formula, symmetry, system, theory, remark, result
low-density a-InGaZnO4 (ρ = 5.53 g/cm³), -, "Ga atom (bonded to 5 O; 2.65 Å from the defect) at interstitial H (charge -1; as a hydroxyl; nearest metals In at 2.5 Å, Ga at 2.6 Å, In at 2.8 Å, In at 2.8 Å and Zn at 2.9 Å)", r2SCAN, "not checked against measurements; a learned potential made the glass; it may ionize in a larger cell; metals trap two of the electrons, and in HSE06 such forms are almost never as stable as charge +1; without the cell's charged background, about 0.2 eV higher per unit of positive charge; with the core hole its sign may differ", Ga 1s XPS binding energy shift (initial-state approximation) referenced to the mean of all Ga sites in the defect-free film 0.01 eV; initial-state ΔBE(Ga 1s) vs. the same atom without the defect 0.17 eV
polar orthorhombic (Pca21) HfO2 with Sc on 6.25% of the cation sites and Ta on 6.25% of the cation sites, -, "stress-free, one quasi-random Hf28Sc2Ta2O64 cell, single domain, axis 1 the long one and 3 along the polarization as counted from fluorite", LDA, not checked against measurements, "piezoelectric coefficient d33 -2.4 pm/V; piezoelectric coefficient d31 -1.7 pm/V; piezoelectric coefficient d32 -1.8 pm/V; piezoelectric coefficient d15 -1.8 pm/V; piezoelectric coefficient d24 7.5 pm/V; thin-film piezoelectric coefficient d33,f along c, substrate-clamped -3.62 pm/V"
"NH3/hydroxylated bixbyite In2O3(111), bridging OH density 3.4 nm⁻²", -, "coverage 0.56 per nm², intact", HSE06-D3//r²SCAN+rVV10, not checked against measurements, adsorption energy E_ads (negative = exothermic) -1.10 eV
the reaction SiClI2* → SiI2* + Cl* on Si-terminated TaSi2(10-12), -, -, harmonic transition-state theory on optB88-vdW//rev-vdW-DF2, the same calculation in rev-vdW-DF2 missed its lab check on barriers, "log10(k_f/s⁻¹) at 200 °C 8.8; log10(k_f/s⁻¹) at 300 °C 9.5; log10(k_f/s⁻¹) at 400 °C 10.0; lg(k_rev/s⁻¹) at 300 °C, site-normalised, unit coverages 8.6"
cyclo-C(CHCH2)CHCHCHCHCH adsorbed on Mo(111), -, -, detailed balance with unit sticking on rev-vdW-DF2, this method missed its lab check on binding energies, log10 of the desorption rate constant in s⁻¹ at 200 °C -15.4; log10 of the desorption rate constant in s⁻¹ at 300 °C -9.3; log10 of the desorption rate constant in s⁻¹ at 400 °C -5.2
amorphous indium gallium oxide with an atomic In:Ga ratio of 3:1, -, "O atom (bonded to 4 In; 2.58 Å from the defect) at an O vacancy holding one H (charge -1; as H on metal; the missing O was bonded to 2 In and 1 Ga; nearest metals In at 2.0 Å, In at 2.0 Å, In at 3.4 Å, In at 3.4 Å and In at 3.5 Å)", r2SCAN, "such values missed their lab check; a learned potential made the glass; metals trap two of the electrons, and in HSE06 such forms are almost never as stable as charge +1", ¹⁷O C_Q -1.92 MHz; asymmetry parameter η of the electric field gradient tensor 0.54
NiAl, Pm-3m, "Mn on Ni's site, rich limits set by the pure elements or spontaneous vacancies, ignoring other compounds", optB86b-vdW on r²SCAN geometries, not checked against measurements, "Mn impurity formation energy in the Ni-rich limit, referenced to bulk Mn 1.25 eV; Mn impurity formation energy in the Al-rich limit, referenced to bulk Mn 0.19 eV"
gas-phase dissociative ionization e⁻ + iPrOH → CH3CH(CH2)OH + H⁺ + 2 e⁻, -, parent molecule: isopropanol, r²SCAN-D4//ωB97X-D3(BJ), -, 0 K thermochemical threshold energy 17.71 eV
"hydroxylated m-ZrO2(-111), bridging OH coverage 4.5 nm⁻²", -, "tetrakis(dimethylamido)hafnium adsorbed on a full inhibitor layer of ethanol (bound by EtOH + OH* → C2H5O* + H2O; 4.5 per nm²), 1.33 nm² cell, gas at 10 Pa", transition-state theory on HSE06-D3(BJ)//r²SCAN+rVV10, not checked against measurements; with estimated vibrations, "base-10 logarithm of the equilibrium fractional coverage of the intact adsorbate at 250 °C, without reactions -9.1"
amorphous In-Ga-Zn-O (In:Ga:Zn = 4:2:3), -, "O atom (bonded to 1 In and 2 Zn; to 2 In and 2 Zn without the defect; 2.51 Å from the defect) at an O vacancy holding one H (charge -1; as H on metal; the missing O was bonded to 1 In, 1 Ga and 1 Zn; nearest metals Zn at 1.8 Å, In at 1.8 Å, In at 2.8 Å, In at 2.9 Å and Ga at 3.1 Å)", LAK on r²SCAN geometries, "such values missed their lab check; a learned potential made the glass; metals trap two of the electrons, and in HSE06 such forms are almost never as stable as charge +1", ¹⁷O C_Q -3.04 MHz
4H-SiC, "P63mc, #186", "Si-on-C antisite defect, 4H polytype, charge +1, spin 1/2, on the quasi-cubic site of C, about C1 symmetry, nucleus: Si with 3 C at 1.85 to 1.87 Å and 1 Si at 2.22 Å, 2.22 Å from the atom with the most spin", HSE06, the isotropic part lacks core polarization, isotropic hyperfine constant a(²⁹Si) -2.54 MHz; ²⁹Si anisotropic hyperfine parameter b (with A∥ = a + 2b) -18.9 MHz
c-Si, -, "substitutional Re atom, net spin 1 μB at charge 0 and 0 μB at charge -1", r2SCAN, such energies were too low in their lab check, "vertical luminescence energy for conduction-band electron capture, initial defect charge 0 0.52 eV; vertical defect-to-conduction-band transition energy, initial charge -1 0.61 eV; vertical luminescence energy for valence-band hole capture, initial defect charge -1 0.17 eV; vertical optical transition energy for hole ionization at q = 0 0.26 eV"
Ru, "Fm-3m, #225", Ru vacancy at the (111) coherent twin boundary, r2SCAN, -, V_rel (far from the fault) -3.7 Å^3
La impurity replacing Hf at the 180° DW on (010) in the polar o-phase (Pca2_1) of HfO2, -, "with the tetragonal pattern reversed and the polar layers in register, which is locally Pbca, charge -1, defect at (0, 0, 0) of the non-polar parent's cell, one defect per 106 Å² of wall, wall moving with oxygen crossing the cation plane", r²SCAN on r²SCAN+rVV10 geometries, "not checked against measurements; uncorrected for its images' field, which can attract the wall", "domain-wall step barrier through the defect, easier direction 1.616 eV; energy barrier for the domain wall to step through the defect in the harder direction 1.714 eV; largest overall uphill energy for the domain wall to get past the defect, easier of the two directions 1.727 eV; E_a for domain-wall motion past the defect (overall, hard direction) 1.814 eV"
neutral Fe atom interacting with a neutral Ge atom in vacuum, -, "lowest electronic state found, head-on collision, by centre-of-mass energy", scalar-relativistic r²SCAN, not checked against measurements, r_min(E = 1 eV) 1.697 angstrom; r_min(E = 3 eV) 1.614 angstrom; r_min(E = 10 eV) 1.444 angstrom; r_min(E = 30 eV) 1.239 angstrom; r_min(E = 100 eV) 0.993 angstrom; r_min(E = 300 eV) 0.770 angstrom
clean TiN(100), -, "MoF6 adsorbed on a full inhibitor layer of butanal (bound by butanal → C4H7O* + ½ H2; 5.6 per nm²), less one molecule per cell,, 1.78 nm² cell", transition-state theory on optB88-vdW//r²SCAN+rVV10, not checked against measurements; with estimated vibrations, Arrhenius E_a for molecular desorption at 400 °C 3.20 eV; common logarithm of k_des in s⁻¹ for the molecularly adsorbed species leaving intact at 250 °C -13.0; common logarithm of k_des in s⁻¹ for the molecularly adsorbed species leaving intact at 400 °C -6.1; common logarithm of k_des in s⁻¹ for the molecularly adsorbed species leaving intact at 550 °C -1.8